{"compound": "BiAs3Se6", "space_group": "No. 11", "method": "PET-MAD-S 1.6 (machine-learned potential)", "shear modulus (VRH average) [GPa]": 7.12, "Young's modulus (Voigt–Reuss–Hill average) [GPa]": 18.78, "Poisson's ratio (Voigt–Reuss–Hill average)": 0.319, "polycrystalline P-wave velocity [km s⁻¹]": 2.206, "transverse wave speed cT in a polycrystalline solid [km s⁻¹]": 1.138, "elastic Debye temperature θD [K]": 125.8}
{"compound": "ordered AlP0.75As0.25", "space_group": "No. 156", "system": "arsenic-site silicon (Si(As)), 1 in 4", "method": "PBEsol", "substitution energy [eV]": 1.96}